At the r2SCAN+rVV10 level, CsRbAgAs (space group P21/m, No. 11) shows an electron effective mass along b of 0.25 m0, a me*[100] of 0.48 m0 and an out-of-plane (⊥ ab) electron effective mass m* of 0.68 m0.
At the r2SCAN+rVV10 level, Cs2KTlBi2 (space group Ibam, No. 72) shows a nearest-neighbour Tl–Bi distance of 3.08 Å, a nearest-neighbour K–Bi distance of 3.53 Å and a nearest-neighbour Cs–Bi distance of 3.83 Å.
At the r2SCAN level, Y8As3PS3 (space group R-3m, No. 166) shows a bulk modulus of 80 GPa.
According to r2SCAN, Cs3K2YF9 (space group P-3m1) has a ΔEf of -3.13 eV per atom.